{"formula": "Sr2CrZrO6", "sg": "I4/m, #87", "xc": "r²SCAN+U and HSE06", "static dielectric constant": 48.4}